Simulation summary

compound & system & functional & remark & result \\
\hline
three-step thermal ALD of CoSi from successive exposures of Co/Si-terminated CoSi(100) to (η⁵-C5H5)Co(CO)2, SiHCl3 and H2 & doses: 10 Pa for 2 s then 100 Pa for 10 s then 100 Pa for 10 s, with 5 s purges & a mean-field microkinetic model on rev-vdW-DF2 (worse than guessing on published processes) & this model missed its lab check; growth from the precursor alone may be false; the model has no sink for the precursor's carbon, so any that stays limits growth; some by-products' volatility is assumed; no growth of CoSi; that may be false, as this functional puts deposition too far uphill; not yet steady & net Si GPC at 100 °C 0.028 atoms/nm² \\
thermal TiCl4/SiHCl3/H2 ALD of TiSi2 on C54-TiSi2(131) with Si/Ti termination (a < b < c setting) & doses: 10 Pa for 2 s then 100 Pa for 10 s then 100 Pa for 10 s, with 5 s purges & a mean-field microkinetic model on RPBE//rev-vdW-DF2 (worse than guessing on published processes) & this model missed its lab check; some by-products' volatility is assumed; etching; that may be false, as this functional puts deposition too far uphill; the amount may depend on the film's assumed reach & net Si GPC at 400 °C -6.6 atoms/nm²; net Ti GPC at 400 °C -3.3 atoms/nm² \\